Calculated properties

Q: What does DFT (PBEsol) give for hexagonal Al2In3Ta3 in P-62m?
A: The elastic constant C33 is 248.8 GPa, the elastic constant C44 is 88.23 GPa, the Poisson's ratio (Hill average) is 0.340, the longitudinal speed of sound in a polycrystal is 4.241 km/s, the transverse speed of sound in a polycrystal is 2.087 km/s and the elastic Debye temperature is 264.2 K.

Q: What does hybrid DFT (HSE06) give for hexagonal ScZr5 in P-62m?
A: The elastic constant C33 is 169.8 GPa, the elastic constant C44 is 52.14 GPa, the Poisson's ratio (Hill average) is 0.247, the longitudinal speed of sound in a polycrystal is 5.310 km/s, the transverse speed of sound in a polycrystal is 3.076 km/s and the elastic Debye temperature is 354.4 K.

Task: estimate the BEEF-vdW result for trigonal Al2BaCaHg2 in P-3m1.
Answer: elastic constant C33 56.78 GPa, elastic constant C44 21.35 GPa, Poisson's ratio (Hill average) 0.210, longitudinal speed of sound in a polycrystal 3.438 km/s, transverse speed of sound in a polycrystal 2.083 km/s and elastic Debye temperature 225.7 K

Q: What does DFT (PBEsol) give for tetragonal AgHfZr4 in P4/mmm?
A: The elastic constant C33 is 141.7 GPa, the elastic constant C44 is 57.31 GPa, the Poisson's ratio (Hill average) is 0.338, the longitudinal speed of sound in a polycrystal is 4.266 km/s, the transverse speed of sound in a polycrystal is 2.109 km/s and the elastic Debye temperature is 254.9 K.

Task: estimate the DFT (PBEsol) result for tetragonal AgGa3Y4 in P4/mmm.
Answer: elastic constant C33 103.7 GPa, elastic constant C44 52.57 GPa, Poisson's ratio (Hill average) 0.284, longitudinal speed of sound in a polycrystal 4.438 km/s, transverse speed of sound in a polycrystal 2.439 km/s and elastic Debye temperature 287.5 K

Q: What does DFT (PBEsol) give for trigonal Ga2GeRh2 in P-3m1?
A: The elastic constant C33 is 234.0 GPa, the elastic constant C44 is 48.70 GPa, the Poisson's ratio (Hill average) is 0.362, the longitudinal speed of sound in a polycrystal is 4.967 km/s, the transverse speed of sound in a polycrystal is 2.309 km/s and the elastic Debye temperature is 311.3 K.

Task: estimate the DFT (PBEsol) result for tetragonal Ba2H4Pd in I4/mmm.
Answer: elastic constant C33 52.65 GPa, elastic constant C44 5.91 GPa, Poisson's ratio (Hill average) 0.337, longitudinal speed of sound in a polycrystal 3.081 km/s, transverse speed of sound in a polycrystal 1.528 km/s and elastic Debye temperature 198.8 K

Task: estimate the DFT (PBEsol) result for tetragonal Bi3CsZn4 in P4/mmm.
Answer: elastic constant C33 25.48 GPa, elastic constant C44 4.73 GPa, Poisson's ratio (Hill average) 0.403, longitudinal speed of sound in a polycrystal 2.056 km/s, transverse speed of sound in a polycrystal 0.829 km/s and elastic Debye temperature 91.25 K

Task: estimate the DFT (PBEsol) result for tetragonal InSc3Zn2 in P4/mmm.
Answer: elastic constant C33 104.6 GPa, elastic constant C44 71.70 GPa, Drude plasma energy (mean over directions) 3.060 eV, Drude plasma energy (in the basal plane) 3.442 eV, Drude plasma energy (along c) 2.098 eV and resistivity times mean free path, ρλ (mean over directions) 16.48 10⁻¹⁶ Ω m²

Q: What does BLYP give for tetragonal Mg2PRb2Sb in P4mm?
A: The elastic constant C33 is 20.07 GPa, the elastic constant C44 is 10.71 GPa, the Poisson's ratio (Hill average) is 0.198, the longitudinal speed of sound in a polycrystal is 3.379 km/s, the transverse speed of sound in a polycrystal is 2.073 km/s and the elastic Debye temperature is 212.9 K.

Q: What does DFT (PBEsol) give for rhombohedral Ag5In in R32?
A: The elastic constant C33 is 185.9 GPa, the elastic constant C44 is 24.06 GPa, the Poisson's ratio (Hill average) is 0.384, the longitudinal speed of sound in a polycrystal is 3.756 km/s, the transverse speed of sound in a polycrystal is 1.633 km/s and the elastic Debye temperature is 212.1 K.

When Ti0.6Mo0.4 (alloy, bcc (β), Im-3m) is measured, the Debye temperature is 365 K (calorimetric, low-temperature specific heat).
Q: What does DFT (PBEsol) give for rhombohedral Mo2Ti3 in R-3m?
A: The elastic constant C33 is 267.6 GPa, the elastic constant C44 is 59.20 GPa, the Poisson's ratio (Hill average) is 0.345, the longitudinal speed of sound in a polycrystal is 5.804 km/s, the transverse speed of sound in a polycrystal is 2.822 km/s and the elastic Debye temperature is 376.9 K.

Task: estimate the DFT (PBEsol) result for tetragonal LaLiS8Y4 in I-4.
Answer: elastic constant C33 158.9 GPa, elastic constant C44 35.81 GPa, highest zone-centre vibration of the computed cell 309.1 cm⁻¹, Poisson's ratio (Hill average) 0.278, longitudinal speed of sound in a polycrystal 5.469 km/s and transverse speed of sound in a polycrystal 3.034 km/s

Task: estimate the DFT (PBEsol) result for hexagonal CMo2Si2 in P6_3/mmc.
Answer: elastic constant C33 473.3 GPa, elastic constant C44 78.50 GPa, Poisson's ratio (Hill average) 0.335, longitudinal speed of sound in a polycrystal 6.813 km/s, transverse speed of sound in a polycrystal 3.391 km/s and elastic Debye temperature 474.1 K

Task: estimate the DFT (PBEsol) result for VSiSb in P4/nmm.
Answer: elastic constant C33 262.1 GPa, elastic constant C44 124.6 GPa, Drude plasma energy (mean over directions) 1.970 eV, Drude plasma energy (in the basal plane) 1.980 eV, Drude plasma energy (along c) 1.949 eV and resistivity times mean free path, ρλ (mean over directions) 44.21 10⁻¹⁶ Ω m²

Q: What does DFT (PBEsol) give for hexagonal Ba2CuLiSb2 in P-6m2?
A: The elastic constant C33 is 58.21 GPa, the elastic constant C44 is 29.49 GPa, the Poisson's ratio (Hill average) is 0.217, the longitudinal speed of sound in a polycrystal is 3.774 km/s, the transverse speed of sound in a polycrystal is 2.269 km/s and the elastic Debye temperature is 242.7 K.

Q: What does rVV10 give for trigonal Hf2Te6Ti in P-3m1?
A: The elastic constant C33 is 43.55 GPa, the elastic constant C44 is 14.71 GPa and the Poisson's ratio (Hill average) is 0.237.

Q: What does HSE06+D3(BJ) give for rhombohedral Ca3P2Sr in R-3m?
A: The elastic constant C33 is 28.79 GPa, the elastic constant C44 is 6.29 GPa, the highest zone-centre vibration of the computed cell is 298.8 cm⁻¹, the energy of mixing from Sr2P and Ca2P in the R-3m structure is 1.276 meV/atom, the Poisson's ratio (Hill average) is 0.268 and the longitudinal speed of sound in a polycrystal is 4.237 km/s.

Task: estimate the rVV10 result for tetragonal Te2V3 in I4/mmm.
Answer: elastic constant C33 68.39 GPa, elastic constant C44 9.73 GPa and Poisson's ratio (Hill average) 0.307

Q: What does DFT (PBEsol) give for tetragonal NbRh3V2 in P4/mmm?
A: The elastic constant C33 is 395.4 GPa, the elastic constant C44 is 129.4 GPa, the Drude plasma energy (mean over directions) is 6.554 eV, the Drude plasma energy (in the basal plane) is 6.874 eV, the Drude plasma energy (along c) is 5.860 eV and the resistivity times mean free path, ρλ (mean over directions) is 5.918 10⁻¹⁶ Ω m².

Experiment gives Sn0.8Ge0.2Te (alloy, NaCl type, Fm-3m) a Debye temperature of 130 K (powder, effective value for Sn atoms, cubic phase, p-type, Mössbauer recoilless fraction).
Q: What does GAM give for rhombohedral GeSn4Te5 in R-3m?
A: The elastic constant C33 is 54.27 GPa, the elastic constant C44 is 29.87 GPa, the Poisson's ratio (Hill average) is 0.197, the longitudinal speed of sound in a polycrystal is 3.317 km/s, the transverse speed of sound in a polycrystal is 2.038 km/s and the elastic Debye temperature is 204.7 K.

Q: What does DFT (PBEsol) give for Au2CdGeTe4 in I-42m?
A: The elastic constant C33 is 61.03 GPa, the elastic constant C44 is 21.80 GPa, the Poisson's ratio (Hill average) is 0.371, the longitudinal speed of sound in a polycrystal is 3.140 km/s, the transverse speed of sound in a polycrystal is 1.422 km/s and the elastic Debye temperature is 152.1 K.

Q: What does DFT (PBEsol) give for hexagonal CaCu2Ga3 in P6/mmm?
A: The elastic constant C33 is 202.8 GPa, the elastic constant C44 is 58.44 GPa, the Poisson's ratio (Hill average) is 0.235, the longitudinal speed of sound in a polycrystal is 5.005 km/s, the transverse speed of sound in a polycrystal is 2.945 km/s and the elastic Debye temperature is 382.7 K.

Task: estimate the hybrid DFT (HSE06) result for hexagonal CuGe2La2Pd in P-6m2.
Answer: elastic constant C33 115.0 GPa, elastic constant C44 39.62 GPa, Poisson's ratio (Hill average) 0.298, longitudinal speed of sound in a polycrystal 4.358 km/s, transverse speed of sound in a polycrystal 2.337 km/s and elastic Debye temperature 274.2 K

Q: What does DFT (PBEsol) give for trigonal In2La3Si in P-3m1?
A: The elastic constant C33 is 103.9 GPa, the elastic constant C44 is 21.48 GPa, the Drude plasma energy (mean over directions) is 2.939 eV, the Drude plasma energy (in the basal plane) is 2.800 eV, the Drude plasma energy (along c) is 3.200 eV and the resistivity times mean free path, ρλ (mean over directions) is 27.87 10⁻¹⁶ Ω m².

Task: estimate the DFT (PBEsol) result for KAgSnF6 in P312.
Answer: elastic constant C33 19.68 GPa, elastic constant C44 10.17 GPa, Poisson's ratio (Hill average) 0.339, longitudinal speed of sound in a polycrystal 2.960 km/s, transverse speed of sound in a polycrystal 1.460 km/s and elastic Debye temperature 185.1 K

Q: What does hybrid DFT (HSE06) give for Zr5Co in P4/mmm?
A: The elastic constant C33 is 139.5 GPa, the elastic constant C44 is 53.95 GPa, the Poisson's ratio (Hill average) is 0.325, the longitudinal speed of sound in a polycrystal is 4.877 km/s, the transverse speed of sound in a polycrystal is 2.483 km/s and the elastic Debye temperature is 301.9 K.

Q: What does DFT (r2SCAN) give for hexagonal Hf5Zn in P-62m?
A: The elastic constant C33 is 194.3 GPa, the elastic constant C44 is 57.27 GPa, the Drude plasma energy (mean over directions) is 1.613 eV, the Drude plasma energy (in the basal plane) is 1.433 eV, the Drude plasma energy (along c) is 1.922 eV and the resistivity times mean free path, ρλ (mean over directions) is 50.66 10⁻¹⁶ Ω m².

Q: What does DFT (PBEsol) give for Cd5ZnSTe5 in P3m1?
A: The elastic constant C33 is 78.77 GPa, the elastic constant C44 is 12.64 GPa, the Poisson's ratio (Hill average) is 0.347, the longitudinal speed of sound in a polycrystal is 3.353 km/s, the transverse speed of sound in a polycrystal is 1.622 km/s and the elastic Debye temperature is 171.9 K.

Task: estimate the DFT (PBEsol) result for zircon-type BO4Ta.
Answer: elastic constant C33 649.2 GPa, elastic constant C44 162.9 GPa, Poisson's ratio (Hill average) 0.262, longitudinal speed of sound in a polycrystal 8.011 km/s, transverse speed of sound in a polycrystal 4.550 km/s and elastic Debye temperature 727.9 K

Q: What does DFT (PBEsol) give for trigonal MoN2V in P312?
A: The elastic constant C33 is 853.5 GPa, the elastic constant C44 is 284.9 GPa, the Poisson's ratio (Hill average) is 0.239, the longitudinal speed of sound in a polycrystal is 9.193 km/s, the transverse speed of sound in a polycrystal is 5.381 km/s and the elastic Debye temperature is 850.3 K.

Task: estimate the DFT (PBEsol) result for CuAu2BiSe4 in I-42m.
Answer: elastic constant C33 69.73 GPa, elastic constant C44 15.47 GPa, highest zone-centre vibration of the computed cell 203.2 cm⁻¹, Poisson's ratio (Hill average) 0.429, longitudinal speed of sound in a polycrystal 3.159 km/s and transverse speed of sound in a polycrystal 1.112 km/s